Simulation summary

| Formula | Space group | Case | Method | Remark | Result |
|---|---|---|---|---|---|
| ScTiIrNi | F4̄3m | - | DFT (r2SCAN) | - | cell parameter a 6.235 Å |
| Pt₃Ag₂ | C2/m | - | SOGGA | - | DOS near E_F (about ±0.4 eV) 0.834 states/eV per atom |
| ScAlGe(100) | Cmcm | 9.8-Å-thick slab | PET-OMat-S (machine-learned potential) | - | surface energy 1.16 J/m2 |
| Na₂CdTiO₄(100) | I4̄ | 5.1-Å-thick slab | hybrid DFT (HSE06) | - | EA 2.20 eV |
| Ba5P4 | Cmce | (001) surface, 16.7 Å film | DFT-PBEsol | doubtful: this method may have relaxed the cell to another structure than the given one | EA 1.25 eV |
| HfTa₅Mo₄(101) | P4/mmm | 12.6-Å-thick slab | DFT (r2SCAN) | - | DOS near E_F (about ±0.2 eV) 0.935 states/eV per atom |
| Ir3Te8 | R-3 | I substituting for Te (4-fold site), 1 in 32 | r2SCAN+SOC | - | DOS near E_F (about ±0.4 eV) 0.277 states/eV per atom |
| Y₃CBi(100) | P4/mbm | 6.9-Å-thick slab | DFT (r2SCAN) | - | work function φ 2.87 eV |
| NbWMo₆ | P4/mmm | W_Mo (q = 0) defect (site 1 of 3), supercell of 32 atoms | DFT (r2SCAN) | - | average outward displacement of the defect's nearest neighbors 0.002 Å; max. displacement of host atoms 0.002 Å |
| Sn₃Ge₂Si₇ | Pm | Al_Ge defect (next to 2 Si and 2 Sn), 1-in-4 replacement | DFT (r2SCAN) | - | ΔE_sub 0.44 eV |
| HfTiMn₂Cu₈Ga₄ | I4/mmm | - | PET-OMat-S (machine-learned potential) | - | ΔE_f -0.14 eV/atom |
| GaB₂P₃(100) | Imm2 | 10.1-Å-thick slab | hybrid DFT (HSE06) | - | EA 4.57 eV |
| orthorhombic Ba2SiO4 | Pnma | Mg substituting for Ba (20-fold site), 1 in 8 | DFT (r2SCAN) | - | ΔE_sub 2.37 eV |
| Co₈NiB₂Si₄ | I4̄2m | Vac_Co (q = 0) defect, 30-atom supercell, referenced to the pure elements | DFT (r2SCAN) | - | defect formation energy 1.07 eV |
| LiBa2PtO6 | Fm-3m | - | WC | - | DOS near E_F (about ±0.4 eV) 0.726 states/eV per atom |
| Cs₂AgAuTe₂(112̄0) | P6̄m2 | 9.5-Å-thick slab | HSE12 | - | calculated energy gap 2.81 eV |